DFT results

With SevenNet-0 (machine-learned potential), we obtain for Sc3Cu4 (No. 139) a c44 of 33.62 GPa, a ν (Hill average) of 0.386, a longitudinal wave speed c_L in a polycrystal of 4.854 km/s, a shear sound speed (polycrystalline) of 2.094 km/s and a Debye temperature Θ_D from the average sound velocity of 276.4 K. With SevenNet-l3i5 (machine-learned potential), we obtain for PdAu2In4 (R-3m) a c44 of 14.30 GPa, a ν (Hill average) of 0.423, a longitudinal wave speed c_L in a polycrystal of 2.914 km/s, a shear sound speed (polycrystalline) of 1.063 km/s and a Debye temperature Θ_D from the average sound velocity of 125.8 K. With EAM (force field), we obtain for Co5Pd4Ni (P3m1) a c44 of 48.30 GPa, a ν (Hill average) of 0.354, a longitudinal wave speed c_L in a polycrystal of 4.949 km/s, a shear sound speed (polycrystalline) of 2.355 km/s and a Debye temperature Θ_D from the average sound velocity of 337.1 K. With r2SCAN meta-GGA, we obtain for HfZrTi2V2Ru2 (P-4m2) (on the lattice of HfZrTi2Mn2Ru2) (remark: doubtful) a c44 of 75.57 GPa, a ν (Hill average) of 0.315, a longitudinal wave speed c_L in a polycrystal of 5.856 km/s, a shear sound speed (polycrystalline) of 3.042 km/s and a Debye temperature Θ_D from the average sound velocity of 407.3 K. Calculations on Fe2Cu3Ge (No. 194) with SevenNet-0 (machine-learned potential) yield a c44 of 38.23 GPa, a ν (Hill average) of 0.330, a longitudinal wave speed c_L in a polycrystal of 5.030 km/s, a shear sound speed (polycrystalline) of 2.533 km/s and a Debye temperature Θ_D from the average sound velocity of 364.0 K. Calculations on Co6InSb (P4/mmm) with PET-OMat-S (machine-learned potential) yield a c44 of 75.24 GPa, a ν (Hill average) of 0.360, a longitudinal wave speed c_L in a polycrystal of 4.685 km/s, a shear sound speed (polycrystalline) of 2.192 km/s and a Debye temperature Θ_D from the average sound velocity of 312.4 K. Calculations on ScTiZr6 (No. 187) with PET-OMat-S (machine-learned potential) yield a c44 of 34.63 GPa, a ν (Hill average) of 0.291, a longitudinal wave speed c_L in a polycrystal of 4.938 km/s, a shear sound speed (polycrystalline) of 2.682 km/s and a Debye temperature Θ_D from the average sound velocity of 315.1 K. With SevenNet-l3i5 (machine-learned potential), we obtain for CsRbLa2O4 (No. 187) a c44 of 13.70 GPa, a ν (Hill average) of 0.312, a longitudinal wave speed c_L in a polycrystal of 4.216 km/s, a shear sound speed (polycrystalline) of 2.204 km/s and a Debye temperature Θ_D from the average sound velocity of 266.7 K. With HSE06 hybrid DFT, we obtain for CoPtRh3Al3 (P4mm) a c44 of 125.2 GPa, a ν (Hill average) of 0.274, a longitudinal wave speed c_L in a polycrystal of 6.029 km/s, a shear sound speed (polycrystalline) of 3.364 km/s and a Debye temperature Θ_D from the average sound velocity of 474.4 K. With DFT (PBEsol), we obtain for Na2LiFeH6 (No. 225) a c44 of 38.33 GPa, a largest on-site spin moment of 1.095 Bohr magnetons, a ν (Hill average) of 0.181, a longitudinal wave speed c_L in a polycrystal of 6.373 km/s, a shear sound speed (polycrystalline) of 3.977 km/s and a Debye temperature Θ_D from the average sound velocity of 632.7 K. With MACE-MPA-0 (machine-learned potential), we obtain for TaAu6Sb (No. 123) (cell parameters taken from TaPd6Sb) a c44 of 45.19 GPa, a ν (Hill average) of 0.442, a longitudinal wave speed c_L in a polycrystal of 4.216 km/s, a shear sound speed (polycrystalline) of 1.356 km/s and a Debye temperature Θ_D from the average sound velocity of 181.4 K. With SevenNet-0 (machine-learned potential), we obtain for Ba3YZn4 (No. 123) a c44 of 11.23 GPa, a ν (Hill average) of 0.299, a longitudinal wave speed c_L in a polycrystal of 2.814 km/s, a shear sound speed (polycrystalline) of 1.506 km/s and a Debye temperature Θ_D from the average sound velocity of 159.4 K. Calculations on FePt2Ag (No. 123) with SevenNet-0 (machine-learned potential) yield a c44 of 57.71 GPa, a ν (Hill average) of 0.335, a longitudinal wave speed c_L in a polycrystal of 3.783 km/s, a shear sound speed (polycrystalline) of 1.884 km/s and a Debye temperature Θ_D from the average sound velocity of 254.9 K. With PET-OMat-S (machine-learned potential), we obtain for Ni3CdAl2 (No. 123) a c44 of 83.19 GPa, a ν (Hill average) of 0.311, a longitudinal wave speed c_L in a polycrystal of 5.404 km/s, a shear sound speed (polycrystalline) of 2.831 km/s and a Debye temperature Θ_D from the average sound velocity of 400.0 K. With PET-OMat-S (machine-learned potential), we obtain for EuPd5 (No. 191) a c44 of 47.64 GPa, a ν (Hill average) of 0.321, a longitudinal wave speed c_L in a polycrystal of 4.198 km/s, a shear sound speed (polycrystalline) of 2.156 km/s and a Debye temperature Θ_D from the average sound velocity of 270.9 K. Calculations on SrPbH6 (R-3) with PET-MAD-S 1.6 (machine-learned potential) yield a c44 of 1.77 GPa, a ν (Hill average) of 0.358, a longitudinal wave speed c_L in a polycrystal of 3.013 km/s, a shear sound speed (polycrystalline) of 1.416 km/s and a Debye temperature Θ_D from the average sound velocity of 206.8 K. Calculations on MnRh4CuGa2 (No. 123) with PET-OMat-S (machine-learned potential) yield a c44 of 108.4 GPa, a ν (Hill average) of 0.322, a longitudinal wave speed c_L in a polycrystal of 5.316 km/s, a shear sound speed (polycrystalline) of 2.723 km/s and a Debye temperature Θ_D from the average sound velocity of 380.4 K. Calculations on VAu2 (No. 191) (cell parameters taken from NbAu2) with r2SCAN meta-GGA (remark: doubtful) yield a c44 of 13.38 GPa, a ν (Hill average) of 0.391, a longitudinal wave speed c_L in a polycrystal of 3.204 km/s, a shear sound speed (polycrystalline) of 1.355 km/s and a Debye temperature Θ_D from the average sound velocity of 176.6 K. With PET-OMat-S (machine-learned potential), we obtain for MnCd2 (No. 123) (remark: not the ground state) a c44 of 29.33 GPa, a ν (Hill average) of 0.283, a longitudinal wave speed c_L in a polycrystal of 3.318 km/s, a shear sound speed (polycrystalline) of 1.825 km/s and a Debye temperature Θ_D from the average sound velocity of 214.9 K. With vdW-DF3-opt2, we obtain for SrCd2N2 (P-3m1) a c44 of 58.07 GPa, a ν (Hill average) of 0.270, a longitudinal wave speed c_L in a polycrystal of 4.872 km/s, a shear sound speed (polycrystalline) of 2.736 km/s and a Debye temperature Θ_D from the average sound velocity of 355.6 K. With SevenNet-0 (machine-learned potential), we obtain for Sr2RhFeGe2 (No. 115) a c44 of 20.42 GPa, a ν (Hill average) of 0.289, a longitudinal wave speed c_L in a polycrystal of 3.349 km/s, a shear sound speed (polycrystalline) of 1.825 km/s and a Debye temperature Θ_D from the average sound velocity of 213.9 K. With PET-OMat-S (machine-learned potential), we obtain for WMo5Al2 (No. 115) a c44 of 95.12 GPa, a ν (Hill average) of 0.273, a longitudinal wave speed c_L in a polycrystal of 6.217 km/s, a shear sound speed (polycrystalline) of 3.472 km/s and a Debye temperature Θ_D from the average sound velocity of 463.4 K. Calculations on VPd5As (No. 123) with DFT (PBEsol) yield a c44 of 79.23 GPa, a ν (Hill average) of 0.342, a longitudinal wave speed c_L in a polycrystal of 5.127 km/s, a shear sound speed (polycrystalline) of 2.510 km/s and a Debye temperature Θ_D from the average sound velocity of 339.6 K. With DFT (PBEsol), we obtain for Hg4SSe3 (No. 156) (cell parameters taken from Cd4SSe3) a c44 of 10.69 GPa, a ν (Hill average) of 0.402, a longitudinal wave speed c_L in a polycrystal of 3.086 km/s, a shear sound speed (polycrystalline) of 1.248 km/s and a Debye temperature Θ_D from the average sound velocity of 139.6 K.